DFT results

(010)-oriented orthorhombic titanium tungsten niobium oxide TiW2NbO8 surface in Imm2, 6.9 Å thick film | r2SCAN | γ_surf 1.14 J/m²
Ni3Fe in P63/mmc, (0001) surface, 6.0 Å film | r2SCAN | γ_surf 2.19 J/m²
(11-20)-oriented rhombohedral magnesium yttrium rhodium antimonide MgYRh4Sb2 surface in R-3m, 11.1 Å thick film | HSE06 (remark: doubtful: it includes the strain energy of another functional's geometry) | γ_surf 1.20 J/m²
SrCaMgAsSb in Cmc21, (110) surface, 8.7 Å film | HISS (remark: doubtful: it includes the strain energy of another functional's geometry) | γ_surf 0.91 J/m²
(001)-oriented orthorhombic zirconium niobium nitride Zr3NbN3 surface in Cmcm, 11.5 Å thick film | r2SCAN | γ_surf 1.69 J/m²
(010)-oriented orthorhombic Ru-Ir-Co compound RuIrCo4 surface in Amm2, 6.5 Å thick film | PBEsol | γ_surf 3.13 J/m²
(001)-oriented orthorhombic hafnium molybdenum germanide HfMoGe surface in Pnma, 12.4 Å thick film | rev-vdW-DF2 (remark: doubtful: it includes the strain energy of another functional's geometry) | γ_surf 2.32 J/m²
MnRh5In4 in P4/mmm, (101) surface, 6.2 Å film | MACE-MPA-0 (machine-learned potential) | γ_surf 1.76 J/m²